Calculated properties

Q: What does transition-state theory with Eckart tunneling on PBE0-D3(BJ)//ωB97X-D3(BJ) give for the gas-phase oxidative-addition pathway from RhCl(PF₃) + HF to RhHClF(PF₃) (remark: the same calculation in ωB97M-V missed its lab check on rates; needs a change of spin, so may be far slower; another path, which needs no crossing of spins, may set the rate; may be far slower at low pressure)?
A: The log10 of the high-pressure-limit rate constant (cm³ molecule⁻¹ s⁻¹) for the singlet pathway at 100 °C is -17.3, the log10 of the high-pressure-limit rate constant (cm³ molecule⁻¹ s⁻¹) for the singlet pathway at 200 °C is -16.5, the log10 of the high-pressure-limit rate constant (cm³ molecule⁻¹ s⁻¹) for the singlet pathway at 300 °C is -15.9 and the log10 of the high-pressure-limit rate constant (cm³ molecule⁻¹ s⁻¹) for the singlet pathway at 400 °C is -15.4.

Q: What does transition-state theory with Eckart tunneling on r²SCAN-D4//ωB97X-D3(BJ) give for the gas-phase protolysis Ir(MeCp)(cod) + N2H4 → Ir(NH2NH)(cod) + MeCpH (MeCpH: 1-methylcyclopentadiene, cod: 1,5-cyclooctadiene) (remark: the same calculation in ωB97M-V missed its lab check on rates)?
A: The log10 k$_{HPL}$ at 100 °C (k in cm³/molecule/s) is -27.4, the log10 k$_{HPL}$ at 200 °C (k in cm³/molecule/s) is -24.7, the log10 k$_{HPL}$ at 300 °C (k in cm³/molecule/s) is -23.0 and the log10 k$_{HPL}$ at 400 °C (k in cm³/molecule/s) is -21.7.

Q: What does transition-state theory with Eckart tunneling on r²SCAN-D4//ωB97X-D3(BJ) give for the gas-phase reaction Ru(acac)2(CO) + cyclo[NHSiH2NHSiH2] → RuH(cyclo[NSiH2NHSiH2])(acac)2(CO) (second reactant: a molecular model of a silazane ring of two Si; surface modeled: silicon nitride; acac: acetylacetonate) (remark: not checked against measurements; the pair has a much lower bound form, so the molecule may stay on the site instead; a structure keeps a stray imaginary mode)?
A: The log10 k$_{HPL}$ at 100 °C (k in cm³/molecule/s) is -37.6, the log10 k$_{HPL}$ at 200 °C (k in cm³/molecule/s) is -32.9, the log10 k$_{HPL}$ at 300 °C (k in cm³/molecule/s) is -29.9 and the log10 k$_{HPL}$ at 400 °C (k in cm³/molecule/s) is -27.7.

Task: estimate the transition-state theory with Eckart tunneling on ωB97M-V//ωB97X-D3(BJ) result for the gas-phase abstraction Ru(cymene)(tmm) + CH3 → Ru(cyclo[C(CH(CH3)2)CHCHC(CH2)CHCH])(tmm) + CH4 (cymene: p-cymene, tmm: trimethylenemethane) (remark: not checked against measurements).
Answer: log10 k$_{HPL}$ at 100 °C (k in cm³/molecule/s) -19.6, log10 k$_{HPL}$ at 200 °C (k in cm³/molecule/s) -18.5, log10 k$_{HPL}$ at 300 °C (k in cm³/molecule/s) -17.7 and log10 k$_{HPL}$ at 400 °C (k in cm³/molecule/s) -17.1

Q: What does transition-state theory with Eckart tunneling on PW6B95-D3(BJ)//ωB97X-D3(BJ) give for the vapor-phase conversion of SiH(CH$_{3}$)$_{3}$ and CH$_{3}$ into Si(CH$_{3}$)$_{3}$ and CH$_{4}$ by an abstraction mechanism?
A: The log10 k$_{HPL}$ at 100 °C (k in cm³/molecule/s) is -15.9, the log10 k$_{HPL}$ at 200 °C (k in cm³/molecule/s) is -15.2, the log10 k$_{HPL}$ at 300 °C (k in cm³/molecule/s) is -14.7 and the log10 k$_{HPL}$ at 400 °C (k in cm³/molecule/s) is -14.4.

Task: estimate the transition-state theory with Eckart tunneling on PBE0-D3(BJ)//ωB97X-D3(BJ) result for the gas-phase abstraction Mo((CH3)3CN)2Cl2 + SiCl3 → Mo((CH3)3CN)2Cl + SiCl4 (remark: not checked against measurements; overstated, as the saddle lies below the reactants).
Answer: log10 k$_{HPL}$ at 100 °C (k in cm³/molecule/s) -15.4, log10 k$_{HPL}$ at 200 °C (k in cm³/molecule/s) -15.6, log10 k$_{HPL}$ at 300 °C (k in cm³/molecule/s) -15.6 and log10 k$_{HPL}$ at 400 °C (k in cm³/molecule/s) -15.7

Q: What does transition-state theory with Eckart tunneling on PW6B95-D3(BJ)//ωB97X-D3(BJ) give for the gas-phase protonolysis Nb(N(CH$_{3}$)$_{2}$)5 + N$_{2}$H$_{4}$ → Nb(N(CH$_{3}$)$_{2}$)4(NH$_{2}$NH) + HN(CH$_{3}$)$_{2}$ (remark: the same calculation in ωB97M-V missed its lab check on rates)?
A: The log10 k$_{HPL}$ at 100 °C (k in cm³/molecule/s) is -20.5, the log10 k$_{HPL}$ at 200 °C (k in cm³/molecule/s) is -19.5, the log10 k$_{HPL}$ at 300 °C (k in cm³/molecule/s) is -18.8 and the log10 k$_{HPL}$ at 400 °C (k in cm³/molecule/s) is -18.3.

Task: estimate the transition-state theory with Eckart tunneling on r²SCAN-D4//ωB97X-D3(BJ) result for the gas-phase protolysis Ti(OH)2I2 + H2O → Ti(OH)3I + HI (remark: the same calculation in ωB97M-V missed its lab check on rates).
Answer: log10 k$_{HPL}$ at 100 °C (k in cm³/molecule/s) -14.6, log10 k$_{HPL}$ at 200 °C (k in cm³/molecule/s) -14.4, log10 k$_{HPL}$ at 300 °C (k in cm³/molecule/s) -14.2 and log10 k$_{HPL}$ at 400 °C (k in cm³/molecule/s) -14.0

Q: What does transition-state theory with Eckart tunneling on ωB97M-V//ωB97X-D3(BJ) give for the homogeneous gas-phase protolytic reaction between SnCl$_{3}$F and HF producing SnCl$_{2}$F$_{2}$ and HCl (remark: this method missed its lab check on rates)?
A: The log10 k$_{HPL}$ at 100 °C (k in cm³/molecule/s) is -21.0, the log10 k$_{HPL}$ at 200 °C (k in cm³/molecule/s) is -19.3, the log10 k$_{HPL}$ at 300 °C (k in cm³/molecule/s) is -18.2 and the log10 k$_{HPL}$ at 400 °C (k in cm³/molecule/s) is -17.4.

Task: estimate the transition-state theory with Eckart tunneling on PW6B95-D3(BJ)//ωB97X-D3(BJ) result for the gas-phase protolysis Mo(N(CH3)2)4 + CH3CH(CH3)OH → Mo(CH3CH(CH3)O)(N(CH3)2)3 + HN(CH3)2 (remark: the same calculation in ωB97M-V missed its lab check on rates).
Answer: log10 k$_{HPL}$ at 100 °C (k in cm³/molecule/s) -18.4, log10 k$_{HPL}$ at 200 °C (k in cm³/molecule/s) -17.9, log10 k$_{HPL}$ at 300 °C (k in cm³/molecule/s) -17.5 and log10 k$_{HPL}$ at 400 °C (k in cm³/molecule/s) -17.2

Q: What does transition-state theory with Eckart tunneling on PW6B95-D3(BJ)//ωB97X-D3(BJ) give for the formation of V(N(CH$_{3}$)$_{2}$)Cl$_{3}$ and SiH$_{3}$Cl from VCl$_{4}$ and SiH$_{3}$N(CH$_{3}$)$_{2}$ by gas-phase ligand exchange (remark: not checked against measurements)?
A: The log10 k$_{HPL}$ at 100 °C (k in cm³/molecule/s) is -18.8, the log10 k$_{HPL}$ at 200 °C (k in cm³/molecule/s) is -18.2, the log10 k$_{HPL}$ at 300 °C (k in cm³/molecule/s) is -17.7 and the log10 k$_{HPL}$ at 400 °C (k in cm³/molecule/s) is -17.3.

Task: estimate the transition-state theory with Eckart tunneling on CCSD(T)//ωB97X-D3(BJ) result for the gas-phase protolysis SiH(CH3)3 + CH3C(O)OH → Si(CH3)3(OC(CH3)(O)) + H2 (remark: the same calculation in ωB97M-V missed its lab check on rates).
Answer: log10 k$_{HPL}$ at 100 °C (k in cm³/molecule/s) -31.0, log10 k$_{HPL}$ at 200 °C (k in cm³/molecule/s) -27.6, log10 k$_{HPL}$ at 300 °C (k in cm³/molecule/s) -25.3 and log10 k$_{HPL}$ at 400 °C (k in cm³/molecule/s) -23.7

Q: What does transition-state theory with Eckart tunneling on ωB97M-V//ωB97X-D3(BJ) give for Mo(C$_{6}$H$_{6}$)(CO)$_{2}$ + CH$_{3}$CH$_{2}$I → Mo(C$_{2}$H$_{5}$)(C$_{6}$H$_{6}$)I(CO)$_{2}$ (gas phase, oxidative addition) (remark: this method missed its lab check on rates; may be far slower at low pressure; backside and radical paths weren't searched)?
A: The log10 k$_{HPL}$ at 100 °C (k in cm³/molecule/s) is -19.9, the log10 k$_{HPL}$ at 200 °C (k in cm³/molecule/s) is -19.0, the log10 k$_{HPL}$ at 300 °C (k in cm³/molecule/s) is -18.3 and the log10 k$_{HPL}$ at 400 °C (k in cm³/molecule/s) is -17.9.

Q: What does transition-state theory with Eckart tunneling on r²SCAN-D4//ωB97X-D3(BJ) give for the vapor-phase conversion of SiCl(CH$_{3}$)$_{3}$ and GeH$_{3}$ into Si(CH$_{3}$)$_{3}$ and GeH$_{3}$Cl by an abstraction mechanism?
A: The log10 k$_{HPL}$ at 100 °C (k in cm³/molecule/s) is -28.1, the log10 k$_{HPL}$ at 200 °C (k in cm³/molecule/s) is -25.0, the log10 k$_{HPL}$ at 300 °C (k in cm³/molecule/s) is -22.9 and the log10 k$_{HPL}$ at 400 °C (k in cm³/molecule/s) is -21.5.

Task: estimate the transition-state theory with Eckart tunneling on PBE0-D3(BJ)//ωB97X-D3(BJ) result for the gas-phase protolysis YCp3 + N2H4 → Y(NH2NH)Cp2 + CpH (remark: the same calculation in ωB97M-V missed its lab check on rates).
Answer: log10 k$_{HPL}$ at 100 °C (k in cm³/molecule/s) -20.2, log10 k$_{HPL}$ at 200 °C (k in cm³/molecule/s) -18.8, log10 k$_{HPL}$ at 300 °C (k in cm³/molecule/s) -17.9 and log10 k$_{HPL}$ at 400 °C (k in cm³/molecule/s) -17.3

Q: What does transition-state theory with Eckart tunneling on CCSD(T)//ωB97X-D3(BJ) give for the gas-phase oxidative-addition pathway from IrCl₃ + SiH₂Cl₂ to IrH(SiHCl₂)Cl₃ (remark: the same calculation in ωB97M-V missed its lab check on rates; overstated, as the saddle lies below the reactants; may be far slower at low pressure; another path may be far faster; strong spin-orbit coupling is left out; its basis overbinds saddles with such heavy atoms, so the barrier is probably too low)?
A: The log10 k$_{HPL}$ at 100 °C (k in cm³/molecule/s) is -12.3, the log10 k$_{HPL}$ at 200 °C (k in cm³/molecule/s) is -12.9, the log10 k$_{HPL}$ at 300 °C (k in cm³/molecule/s) is -13.2 and the log10 k$_{HPL}$ at 400 °C (k in cm³/molecule/s) is -13.5.

Q: What does transition-state theory with Eckart tunneling on PW6B95-D3(BJ)//ωB97X-D3(BJ) give for the homogeneous gas-phase protolytic reaction between Ga(CH$_{3}$)$_{3}$ and PH$_{3}$ producing Ga(CH$_{3}$)$_{2}$(PH$_{2}$) and CH$_{4}$ (remark: the same calculation in ωB97M-V missed its lab check on rates)?
A: The log10 k$_{HPL}$ at 100 °C (k in cm³/molecule/s) is -28.0, the log10 k$_{HPL}$ at 200 °C (k in cm³/molecule/s) is -25.0, the log10 k$_{HPL}$ at 300 °C (k in cm³/molecule/s) is -22.9 and the log10 k$_{HPL}$ at 400 °C (k in cm³/molecule/s) is -21.4.

Task: estimate the transition-state theory with Eckart tunneling on r²SCAN-D4//ωB97X-D3(BJ) result for the gas-phase abstraction Ru(Me-amd)2(CO)2 + OH → Ru(CH3NC(CH2)NCH3)(Me-amd)(CO)2 + H2O (Me-amd: N,N'-dimethylacetamidinate) (remark: not checked against measurements).
Answer: log10 k$_{HPL}$ at 100 °C (k in cm³/molecule/s) -9.4, log10 k$_{HPL}$ at 200 °C (k in cm³/molecule/s) -9.8, log10 k$_{HPL}$ at 300 °C (k in cm³/molecule/s) -10.3 and log10 k$_{HPL}$ at 400 °C (k in cm³/molecule/s) -10.6

Task: estimate the transition-state theory with Eckart tunneling on CCSD(T)//ωB97X-D3(BJ) result for the gas-phase protolysis SiI3OCH3 + HI → SiI4 + CH3OH (remark: the same calculation in ωB97M-V missed its lab check on rates; its basis overbinds saddles with such heavy atoms, so the barrier is probably too low).
Answer: log10 k$_{HPL}$ at 100 °C (k in cm³/molecule/s) -29.0, log10 k$_{HPL}$ at 200 °C (k in cm³/molecule/s) -25.9, log10 k$_{HPL}$ at 300 °C (k in cm³/molecule/s) -23.8 and log10 k$_{HPL}$ at 400 °C (k in cm³/molecule/s) -22.4

Task: estimate the transition-state theory with Eckart tunneling on PW6B95-D3(BJ)//ωB97X-D3(BJ) result for the gas-phase formation of SiHCl$_{2}$CH$_{3}$ and Ga(CH$_{3}$)$_{2}$Cl from SiHCl$_{3}$ and Ga(CH$_{3}$)$_{3}$ via ligand exchange (remark: not checked against measurements).
Answer: log10 k$_{HPL}$ at 100 °C (k in cm³/molecule/s) -28.0, log10 k$_{HPL}$ at 200 °C (k in cm³/molecule/s) -25.3, log10 k$_{HPL}$ at 300 °C (k in cm³/molecule/s) -23.5 and log10 k$_{HPL}$ at 400 °C (k in cm³/molecule/s) -22.2

Q: What does transition-state theory with Eckart tunneling on ωB97M-V//ωB97X-D3(BJ) give for the gas-phase oxygen transfer Ir(hfac)(CO) + N2O → IrO(hfac)(CO) + N2 (hfac: hexafluoroacetylacetonate) (remark: this method missed its lab check on rates; needs a change of spin, so may be far slower; overstated, as the saddle lies below the reactants; strong spin-orbit coupling is left out; a far lower saddle may exist)?
A: The log10 of the high-pressure-limit rate constant (cm³ molecule⁻¹ s⁻¹) for the singlet pathway at 100 °C is -13.1, the log10 of the high-pressure-limit rate constant (cm³ molecule⁻¹ s⁻¹) for the singlet pathway at 200 °C is -13.1, the log10 of the high-pressure-limit rate constant (cm³ molecule⁻¹ s⁻¹) for the singlet pathway at 300 °C is -13.1 and the log10 of the high-pressure-limit rate constant (cm³ molecule⁻¹ s⁻¹) for the singlet pathway at 400 °C is -13.1.

Q: What does transition-state theory with Eckart tunneling on PW6B95-D3(BJ)//ωB97X-D3(BJ) give for the homogeneous gas-phase protolytic reaction between WO(NH$_{2}$)$_{3}$Cl and NH$_{3}$ producing WO(NH$_{2}$)$_{4}$ and HCl (remark: the same calculation in ωB97M-V missed its lab check on rates)?
A: The log10 k$_{HPL}$ at 100 °C (k in cm³/molecule/s) is -23.5, the log10 k$_{HPL}$ at 200 °C (k in cm³/molecule/s) is -21.0, the log10 k$_{HPL}$ at 300 °C (k in cm³/molecule/s) is -19.5 and the log10 k$_{HPL}$ at 400 °C (k in cm³/molecule/s) is -18.5.

Q: What does transition-state theory with Eckart tunneling on r²SCAN-D4//ωB97X-D3(BJ) give for Ru(CH$_{2}$CHCHCH$_{2}$)(CO)$_{2}$ + CH$_{4}$ → RuH(CH$_{2}$CHCHCH$_{2}$)(CH$_{3}$)(CO)$_{2}$ (gas phase, oxidative addition) (remark: the same calculation in ωB97M-V missed its lab check on rates; may be far slower at low pressure)?
A: The log10 k$_{HPL}$ at 100 °C (k in cm³/molecule/s) is -21.8, the log10 k$_{HPL}$ at 200 °C (k in cm³/molecule/s) is -20.0, the log10 k$_{HPL}$ at 300 °C (k in cm³/molecule/s) is -18.8 and the log10 k$_{HPL}$ at 400 °C (k in cm³/molecule/s) is -17.9.

Q: What does transition-state theory with Eckart tunneling on PW6B95-D3(BJ)//ωB97X-D3(BJ) give for the reaction of Cu(iPr-amd) with NH$_{2}$ in the gas phase to form Cu(CH$_{3}$CH(CH$_{3}$)NC(CH$_{2}$)NCH(CH$_{3}$)CH$_{3}$) + NH$_{3}$ (iPr-amd: N,N'-diisopropylacetamidinate) (remark: not checked against measurements; overstated, as the saddle lies below the reactants; the pair may be trapped as a complex)?
A: The log10 k$_{HPL}$ at 100 °C (k in cm³/molecule/s) is -14.2, the log10 k$_{HPL}$ at 200 °C (k in cm³/molecule/s) is -14.3, the log10 k$_{HPL}$ at 300 °C (k in cm³/molecule/s) is -14.3 and the log10 k$_{HPL}$ at 400 °C (k in cm³/molecule/s) is -14.3.

Q: What does transition-state theory with Eckart tunneling on ωB97M-V//ωB97X-D3(BJ) give for the gas-phase silylation Co(Me-amd)2 + Si2H6 → Co(Me-amd)(SiH3) + SiH3N(C(CH3)(NCH3))(CH3) (Me-amd: N,N'-dimethylacetamidinate) (remark: not checked against measurements)?
A: The log10 k$_{HPL}$ at 100 °C (k in cm³/molecule/s) is -20.8, the log10 k$_{HPL}$ at 200 °C (k in cm³/molecule/s) is -19.7, the log10 k$_{HPL}$ at 300 °C (k in cm³/molecule/s) is -19.0 and the log10 k$_{HPL}$ at 400 °C (k in cm³/molecule/s) is -18.4.

Task: estimate the transition-state theory with Eckart tunneling on PW6B95-D3(BJ)//ωB97X-D3(BJ) result for the gas-phase protolysis MoI4 + (CH3)2NNH2 → Mo(CH3N(CH3)NH)I3 + HI (remark: the same calculation in ωB97M-V missed its lab check on rates; overstated, as the saddle lies below the reactants).
Answer: log10 k$_{HPL}$ at 100 °C (k in cm³/molecule/s) -17.0, log10 k$_{HPL}$ at 200 °C (k in cm³/molecule/s) -16.7, log10 k$_{HPL}$ at 300 °C (k in cm³/molecule/s) -16.4 and log10 k$_{HPL}$ at 400 °C (k in cm³/molecule/s) -16.2

Task: estimate the transition-state theory with Eckart tunneling on r²SCAN-D4//ωB97X-D3(BJ) result for the gas-phase formation of GeH$_{3}$I and AlHI$_{2}$ from GeH$_{4}$ and AlI$_{3}$ via ligand exchange (remark: not checked against measurements).
Answer: log10 k$_{HPL}$ at 100 °C (k in cm³/molecule/s) -24.6, log10 k$_{HPL}$ at 200 °C (k in cm³/molecule/s) -22.2, log10 k$_{HPL}$ at 300 °C (k in cm³/molecule/s) -20.6 and log10 k$_{HPL}$ at 400 °C (k in cm³/molecule/s) -19.4

Task: estimate the transition-state theory with Eckart tunneling on r²SCAN-D4//ωB97X-D3(BJ) result for the gas-phase formation of IrH$_{4}$F$_{2}$ and AlH$_{2}$F from IrH$_{3}$F$_{3}$ and AlH$_{3}$ via ligand exchange (remark: not checked against measurements; in ωB97M-V at 300 °C it's limited by collisions, so only an upper bound; a species has a lower, rearranged form; overstated, as the saddle lies below the reactants; the pair may be trapped as a complex; strong spin-orbit coupling is left out; a species is a high-lying quartet, not what would really form).
Answer: log10 k$_{HPL}$ at 100 °C (k in cm³/molecule/s) -9.4, log10 k$_{HPL}$ at 200 °C (k in cm³/molecule/s) -9.3, log10 k$_{HPL}$ at 300 °C (k in cm³/molecule/s) -9.3 and log10 k$_{HPL}$ at 400 °C (k in cm³/molecule/s) -9.2

Task: estimate the transition-state theory with Eckart tunneling on PBE0-D3(BJ)//ωB97X-D3(BJ) result for the homogeneous gas-phase protolytic reaction between Ti(CH$_{3}$O)$_{2}$Cl$_{2}$ and CH$_{3}$OH producing Ti(CH$_{3}$O)$_{3}$Cl and HCl (remark: the same calculation in ωB97M-V missed its lab check on rates).
Answer: log10 k$_{HPL}$ at 100 °C (k in cm³/molecule/s) -15.8, log10 k$_{HPL}$ at 200 °C (k in cm³/molecule/s) -15.5, log10 k$_{HPL}$ at 300 °C (k in cm³/molecule/s) -15.3 and log10 k$_{HPL}$ at 400 °C (k in cm³/molecule/s) -15.2

Task: estimate the transition-state theory with Eckart tunneling on PW6B95-D3(BJ)//ωB97X-D3(BJ) result for the homogeneous gas-phase protolytic reaction between SiHCl(OCH$_{3}$)$_{2}$ and CH$_{3}$OH producing SiH(OCH$_{3}$)$_{3}$ and HCl (remark: the same calculation in ωB97M-V missed its lab check on rates).
Answer: log10 k$_{HPL}$ at 100 °C (k in cm³/molecule/s) -22.5, log10 k$_{HPL}$ at 200 °C (k in cm³/molecule/s) -20.9, log10 k$_{HPL}$ at 300 °C (k in cm³/molecule/s) -19.9 and log10 k$_{HPL}$ at 400 °C (k in cm³/molecule/s) -19.1

Task: estimate the transition-state theory with Eckart tunneling on PBE0-D3(BJ)//ωB97X-D3(BJ) result for the gas-phase ligand exchange Rh(Me-amd)(CO)2 + SiH2Cl2 → RhCl(CO)2 + SiH2ClN(C(CH3)(NCH3))(CH3) (Me-amd: N,N'-dimethylacetamidinate) (remark: not checked against measurements; a lower saddle may exist).
Answer: log10 k$_{HPL}$ at 100 °C (k in cm³/molecule/s) -19.8, log10 k$_{HPL}$ at 200 °C (k in cm³/molecule/s) -19.1, log10 k$_{HPL}$ at 300 °C (k in cm³/molecule/s) -18.6 and log10 k$_{HPL}$ at 400 °C (k in cm³/molecule/s) -18.2

Task: estimate the transition-state theory with Eckart tunneling on PBE0-D3(BJ)//ωB97X-D3(BJ) result for the gas-phase protolysis MoCp2Cl2 + CH3OH → Mo(CH3O)Cp2Cl + HCl (remark: the same calculation in ωB97M-V missed its lab check on rates).
Answer: log10 k$_{HPL}$ at 100 °C (k in cm³/molecule/s) -28.7, log10 k$_{HPL}$ at 200 °C (k in cm³/molecule/s) -25.8, log10 k$_{HPL}$ at 300 °C (k in cm³/molecule/s) -23.9 and log10 k$_{HPL}$ at 400 °C (k in cm³/molecule/s) -22.5